{"formula": "Ni2PtGa", "sg": "Cmcm", "xc": "r2SCAN meta-GGA", "E_form [eV per atom]": -0.37}
{"formula": "ScZr2N", "sg": "#164", "xc": "r2SCAN meta-GGA", "net spin moment [Bohr magnetons per atom]": 0.00}
{"formula": "Li2InRhF8", "sg": "#18", "xc": "r2SCAN meta-GGA", "theoretical band gap Eg [eV]": 1.60}
{"formula": "Rh2SbTe(11-20)", "sg": "#187", "xc": "r²SCAN+rVV10", "surface formation energy [J m-2]": 1.03}
{"formula": "SrAgSF", "sg": "#129", "case": "Na substitutional on Sr", "xc": "the study of a defect (r²SCAN+rVV10, against HSE06's band edges)", "defect formation energy at mid-gap under the most favorable growth conditions [eV]": 0.14}
{"formula": "Tl3ScIn2Se6", "sg": "C2/m", "case": "(001) surface", "xc": "r²SCAN+rVV10", "ionization potential [eV]": 4.19}
{"formula": "NaLi4Mg4Zn5BeAl5Te20(122)", "sg": "#82", "xc": "r2SCAN meta-GGA", "surface formation energy [J m-2]": 0.35}
{"formula": "lanthanum copper oxyselenide", "sg": "#129", "xc": "HSE06 hybrid DFT", "theoretical band gap Eg [eV]": 2.72, "expt.": "band gap 2.8 eV (direct)"}
{"formula": "TlTaF6", "sg": "#206", "xc": "r2SCAN meta-GGA", "calculated density [g/cm³]": 5.75, "E_compound − E_competing phases [meV per atom]": 8, "energy of cohesion [eV per atom]": 5.11}
{"formula": "NiTe2", "sg": "P63/mmc", "xc": "r2SCAN meta-GGA", "rigidity modulus [GPa]": 14, "E-modulus [GPa]": 38}
{"formula": "V5W4S", "sg": "#63", "xc": "r2SCAN meta-GGA", "E_form [eV per atom]": -0.27}
{"formula": "Be3ZnPo4", "sg": "#156", "xc": "r2SCAN meta-GGA", "electronic part of the relative permittivity at the r²SCAN level": 8.74}
{"formula": "Sr4La2Bi2Mg3NiTa4O24", "sg": "#2", "xc": "r2SCAN meta-GGA", "theoretical band gap Eg [eV]": 3.16}
{"formula": "Cu2WTe4", "sg": "#121", "xc": "rev-vdW-DF2", "cell volume per atom [Å^3/atom]": 27.7}
{"formula": "Co3RhIr2", "sg": "P-62m", "xc": "r2SCAN meta-GGA", "cell volume per atom [Å^3/atom]": 12.8}
{"formula": "Ni6CdZnB4", "sg": "#8", "xc": "r2SCAN meta-GGA", "net spin moment [Bohr magnetons per atom]": 0.00}
{"formula": "Bi2MoO6", "sg": "Aea2", "case": "(131) surface", "xc": "r2SCAN meta-GGA", "surface formation energy [J m-2]": 0.56}
{"formula": "Zn2PCl", "sg": "#92", "xc": "HSE06 hybrid DFT", "theoretical band gap Eg [eV]": 3.08}
{"formula": "CaY3CuAu3GaSi3(10-12)", "sg": "#194", "xc": "r2SCAN meta-GGA", "surface formation energy [J m-2]": 1.24}
{"formula": "HfMo7N12(13-4)", "sg": "#8", "xc": "r2SCAN meta-GGA", "surface formation energy [J m-2]": 1.82}
{"formula": "Fe8Ga(101)", "sg": "#139", "xc": "r2SCAN meta-GGA", "surface formation energy [J m-2]": 2.26}
{"formula": "IrTe2", "sg": "P-3m1", "xc": "r²SCAN+D4", "net spin moment [Bohr magnetons per atom]": 0.00}
{"formula": "Pb4Mg2Nb3SbO20", "sg": "Cm", "xc": "r2SCAN meta-GGA", "cell volume per atom [Å^3/atom]": 12.5}
{"formula": "Ca4Al2Sb2Se3", "sg": "P63/mmc", "case": "neutral Se vacancy", "xc": "r2SCAN meta-GGA", "total magnetic moment change ΔM upon vacancy formation [μB]": 0.00}
{"formula": "ordered Hf0.5Ti0.5Ga2", "sg": "#119", "xc": "r2SCAN meta-GGA", "E_form [eV per atom]": -0.49}
{"formula": "LaCu6Ti4Ru4O24", "sg": "Pmm2", "xc": "r2SCAN meta-GGA", "remark": "the magnetic order is undecided", "net spin moment [Bohr magnetons per atom]": 0.13}
{"formula": "SmThGe2", "sg": "#141", "xc": "r2SCAN meta-GGA", "E_form [eV per atom]": -0.92}
{"formula": "CoSiTe(001)", "sg": "#61", "xc": "RPBE", "energy of hydrogen adsorption with the revised Perdew–Burke–Ernzerhof (RPBE) functional [eV]": -0.09}
{"formula": "Zn2Mo3O8(10-10)", "sg": "#186", "xc": "r2SCAN meta-GGA", "electron work function [eV]": 4.10, "expt.": "Zn2Mo3O8 (P63mc): work function 4.6 eV (n-type, polycrystalline film, UPS)"}
{"formula": "HfCoP(210)", "sg": "#62", "case": "no spin", "xc": "r²SCAN+rVV10", "surface formation energy [J m-2]": 2.29}
{"formula": "FeNiB", "sg": "#5", "xc": "r2SCAN meta-GGA", "rigidity modulus [GPa]": 119, "E-modulus [GPa]": 306}
{"formula": "Cu24Al7Sn", "sg": "#225", "xc": "DFT (PBEsol)", "E_form [eV per atom]": -0.15}